Compound, Case, Method, Remark, "E_bind(H) referenced to H interstitial 5.1 Å deep in GaN, E_F at valence-band maximum of GaN, positive for binding [eV]", "E_bind(H) w.r.t. H_i 5.1 Å into GaN, positive if bound, E_F = E_midgap of GaN [eV]", "H trapping energy relative to the H interstitial 5.1 Å into GaN (positive = bound), E_F = E_C of GaN [eV]"
F on N's site with added H near the interface of Al2O3 on GaN(0001), "6.2 Å into the GaN from interface 1, the Ga face, (0001), of GaN against Al2O3", hybrid DFT (HSE06), one site in one model; not checked against measurements, -0.61, -0.08, 1.27